Calculated properties

Calculations on the reaction Al(CH3)2I* → Al(CH3)2* + I* on Mo(111) with optB88-vdW//rev-vdW-DF2 (remark: the same calculation in rev-vdW-DF2 missed its lab check) yield an activation energy (E_a) relative to the adsorbed reactant state of 0.05 eV and an E_a,app (from the gas-phase reactant) of -3.34 eV.

With r²SCAN+rVV10, we obtain for a free-standing HfO2 slab (parent phase: monoclinic P21/c, orientation: (001), cation layers: 6) (biaxial strain ε = +3%, bare surfaces) (remark: not checked against measurements) an ECoN in cation layer 1 from the surface (mean of both sides) of 4.9, an ECoN in cation layer 2 from the surface (mean of both sides) of 6.0 and an ECoN in cation layer 3 from the surface (mean of both sides) of 6.3.

With RPBE at r²SCAN's lattice, we obtain for the B_Ge defect in zinc-blende Si0.5Ge0.5 (an ordered alloy, charge -1, Td symmetry, local vibrational mode: the highest of 2, 3-fold degenerate) a harmonic frequency calculated in the 64-atom host supercell with one k-point of 610 1/cm.

Calculations on the gas-phase silylation InCp + SiH4 → In(SiH3) + CpH with r²SCAN-D4//ωB97X-D3(BJ) (remark: not checked against measurements) yield an activation enthalpy ΔH‡ at 298 K for the singlet pathway from isolated reactants of 177.1 kJ/mol.

With r²SCAN with semicore states, we obtain for a Zn atom (bonded to 4 O at 1.94 to 2.08 Å) in a-InGaZnO4 (cooling rate 270 K/ps) (pristine, quenched model 1) (remark: such values missed their lab check; a learned potential made the glass) a ⁶⁷Zn quadrupole coupling C_Q (eQV_zz/h) of 18.5 MHz.

With HSE06 on r²SCAN geometries, we obtain for interstitial H (charge 0; as H on metal; nearest metals Zn at 1.7 Å, In at 2.1 Å, Zn at 2.6 Å, In at 2.8 Å and In at 3.0 Å) in amorphous InGaZnO_x (In/Ga/Zn molar ratio 2/1/1) (remark: not checked against measurements; a learned potential made the glass; the structure isn't a minimum in HSE06; this form is never the stable one in HSE06) a standard deviation σ of the entire In, Ga and H hyperfine pattern in ESR of 22.9 mT, a second-moment width √M_2 of the full In, Ga and H ESR hyperfine envelope omitting the nucleus with the largest share of M_2 of 15.6 mT and an effective fraction of the ~170-atom cell over which the spin is delocalised (participation ratio) of 0.042.

Calculations on a 180° wall with an (100) wall plane in the polar o-phase (Pca2_1) of Hf0.5Zr0.5O2 (with the tetragonal pattern reversed and the polar layers in register, cations ordered in planes that alternate along c) with LDA on r²SCAN+rVV10 geometries (remark: not checked against measurements) yield a DW energy of 262.9 mJ/m² and an energy barrier for collective wall migration by one step (O remains in its cation tetrahedron) of 864.3 mJ/m².

Calculations on an ordered monolayer of the thiol C4H10S (R-SH → RS* + H*, R = butyl, H* on a surface anion) on bare wurtzite ZnO(10-10) (3.98 molecules per nm², 2 per cell) with rev-vdW-DF2 (remark: this kind of calculation missed its lab check; such tilts were far too large) yield a mean chain tilt from the substrate normal of 43.5 degrees.

Calculations on the reaction Ga* + 3 F* + 2 HI(g) → Ga vacancy + GaFI2(g) + 2 HF(g) at a top Ga atom (originally bonded to 5 F) on five-coordinate site of GaF3(01-12) (2.01 nm² supercell) with ωB97M-V//r²SCAN+rVV10 (remark: r2SCAN+rVV10 missed its lab check on which materials etch) yield an energy change of the overall reaction per etched atom of 3.35 eV.

Calculations on a pseudomorphic Cu overlayer on Ti(0001) (3 atomic layers thick) with r²SCAN+rVV10 (remark: the slab's magnetism may be an artefact) yield an E_vac − E_F of 4.54 eV, a shortest interfacial bond length to substrate Ti of 2.66 Å, an absolute Hirshfeld spin moment per atom of the top layer of 0.00 Bohr magnetons and a d-band center (ε_d) of the topmost layer relative to E_F of -2.16 eV.

Calculations on the gas-phase reaction Si(NMe2)3(OMe) → Si(NMe2)2(OMe) + NMe2 with ωB97M-V//PBE0-D3(BJ) (remark: not checked against measurements) yield an enthalpy of bond dissociation at 298 K of 428.2 kJ/mol, a reaction free energy at 298 K and 1 bar of 366 kJ/mol, a reaction free energy at 500 K and 1 bar of 323 kJ/mol and a reaction free energy at 700 K and 1 bar of 282 kJ/mol.

Calculations on the Al_i defect in tetragonal BaTiO3 [P4mm, #99] with DFT-HSE06 (remark: the perfect host is probably unstable at 0 K; a lower state may be missing; a further charge may be stable; this method missed its lab check) yield a max. stable charge state q of 3 e and a minimum stable charge state of 0.00 e.

With RPBE//r²SCAN+rVV10, we obtain for the reaction O-H* + Si(nPr)Cl3 → O-SiCl3* + C3H8 (first ligand exchange) on OH-terminated amorphous SiO2 (4.1 OH/nm²) (1.45 nm² supercell) (remark: r2SCAN+rVV10 missed its lab check on barriers; one patch of a glass that a learned potential made) an activation energy with respect to the adsorbed reactant of 2.02 eV, an E_TS relative to separated reactants of 2.46 eV, a reverse barrier from the adsorbed products of 3.11 eV and an E_a,overall incl. desorption (largest energy increase from any state to a later one) of 2.46 eV.

With HSE06 at r²SCAN's lattice, we obtain for N on O's site next to Nb on Zr's site in monoclinic ZrO2 [P21/c] (charge 0, at a 4-fold site of O, C1 symmetry, atom: the defect's N, with 1 Nb, 3 Zr and 4 O as neighbours) an Einstein frequency along the stiffest axis (all other atoms fixed) of 689 1/cm.

With B2GP-PLYP-D3(BJ)//ωB97X-D3(BJ), we obtain for the gas-phase dissociation SeO2F2 → SeO2F + F (remark: not checked against measurements) a dissociation energy at 0 K of 3.31 eV.

With harmonic transition-state theory on r²SCAN+rVV10//rev-vdW-DF2, we obtain for cyclo[C(CC)CCHCCHCH]* → cyclo[C(CC)CCCCHCH]* + H* on Ru(10-11) (remark: the same calculation in rev-vdW-DF2 missed its lab check on barriers) a log₁₀ of the forward rate constant k_f (s⁻¹) at 200 °C of 3.7, a log₁₀ of the forward rate constant k_f (s⁻¹) at 300 °C of 5.4, a log₁₀ of the forward rate constant k_f (s⁻¹) at 400 °C of 6.6 and a log10 of the reverse reaction rate per site in s⁻¹ at unit coverages and 300 °C of 6.2.

Calculations on aqueous-phase [Cu(C7H6N2)(OH)] (linear, singlet, ligand bound by 1 ring N, protonated at ring N; ligand, in any protonation state: benzimidazole) with B3LYP-D4/C-PCM with no outer waters yield a copper–ring nitrogen bond length of 1.887 Å and a copper–hydroxide bond length of 1.844 Å.

With r²SCAN+rVV10, we obtain for Ti_5 on monolayer h-BN (lowest in energy among the heaped or upright isomers) a minimum intra-cluster Ti-Ti bond length of 2.47 Å, a nearest-neighbour distance to surface N of 2.17 Å, a sum of the Bader charges of the cluster atoms of 1.64 e, a Hirshfeld net spin population N↑ − N↓ of the cluster of 4.1 Bohr magnetons and an adhesion energy from a single-point free-cluster reference at the supported geometry (positive if bound) of 2.97 eV.

With r²SCAN+rVV10, we obtain for a free-standing (111) film of 5 cation layers cut from polar orthorhombic (Pca21) Hf0.5Zr0.5O2 (polar axis c, Hf and Zr in alternate planes, with 2 × (O replaced by 2 F) on each face per 45 Å² cell) (remark: not checked against measurements; the k-mesh can miss a band edge) a depth of the bulk conduction band minimum below the vacuum level of the positive polar face of 2.03 eV and an electron affinity χ of the negatively poled surface, referenced to the bulk conduction band minimum of 5.19 eV.

With B3LYP-D4/C-PCM with no outer waters, we obtain for aqueous-phase [MoOCl(OH)2(H2O)2] (distorted octahedron, spin multiplicity 2) an internuclear distance between the most positively charged H and the O bonded to it of 0.974 Å, a ZPVE of 207.9 kJ/mol and a CN(Mo) of 6.

Calculations on a surface F atom (bonded to Al, and to Al of the adsorbate; 0.4 Å above the adsorbate-free surface's top heavy atom) beside intact adsorbed AlMe3 on F-terminated amorphous Al2O3 (7.2 F nm⁻²) (coverage = 0.90/nm2) with r²SCAN+rVV10 (remark: one small patch, and a learned potential made the glass; the surface is metastable, as it has a lower form; partly dissociated, with a bond stretched by over 18%; at best metastable, as a reacted form is lower; a bond of the surface opens) yield a bond distance R(F–Al) of 1.77 Å and a surface–adsorbate F–Al bond length of 1.81 Å.

With binary-encounter-Bethe (BEB) theory on Hartree-Fock orbitals with an ωB97M-V threshold, we obtain for gaseous Ga(tBu) (name: (tert-butyl)gallium) (remark: not checked against measurements) a total ionisation cross section σ_ion for 50 eV electrons of 13.9 Å², a total ionisation cross section σ_ion for 70 eV electrons of 14.5 Å², a total ionisation cross section σ_ion for 100 eV electrons of 14.0 Å², a total ionisation cross section σ_ion for 200 eV electrons of 11.0 Å², a total ionisation cross section σ_ion for 500 eV electrons of 6.57 Å² and a total ionisation cross section σ_ion for 1000 eV electrons of 4.05 Å².

With DFT-r2SCAN, we obtain for wurtzite ZnO with Mg on 16.7% of the cation sites ((0001) film at -2% biaxial strain, one quasi-random Zn40Mg8O48 cell, uniform polarization reversal through the layered hexagonal structure) a P_s = ΔP/2 along the c axis of 92.3 μC/cm2.

Calculations on a lone Ru adatom on the Ni-alloyed Co(0001) surface, with Ni in 25% of top-layer sites with RPBE (remark: not checked against measurements; the added element's arrangement is assumed) yield an E_d (hopping, easiest direction) of 0.241 eV.